At the r2SCAN meta-GGA level, the calcium copper gallium germanide Ca2Cu3GaGe4 (space group P-4m2) shows an average net Bader charge per Ca atom of 1.41 e, an average net Bader charge per Cu atom of -0.26 e, an average net Bader charge per Ga atom of 0.19 e and an average net Bader charge per Ge atom of -0.55 e.